orthorhombic NiTiTe$_2$ (space group Pmna) / r²SCAN+rVV10 / imaginary part of the interband dielectric function at 0.5 eV: 18 / imaginary part of the interband dielectric function at 0.75 eV: 21 / imaginary part of the interband dielectric function at 1 eV: 12 / imaginary part of the interband dielectric function at 1.25 eV: 14 / imaginary part of the interband dielectric function at 1.5 eV: 14 / imaginary part of the interband dielectric function at 2 eV: 15
monoclinic ordered Ba$_2$SeI$_{0.5}$Br$_{0.5}$ (space group P2/m) / r²SCAN+rVV10 / imaginary part of the interband dielectric function at 0.5 eV: 10 / imaginary part of the interband dielectric function at 0.75 eV: 3.5 / imaginary part of the interband dielectric function at 1 eV: 1.5 / imaginary part of the interband dielectric function at 1.25 eV: 0.75 / imaginary part of the interband dielectric function at 1.5 eV: 0.54 / imaginary part of the interband dielectric function at 2 eV: 0.53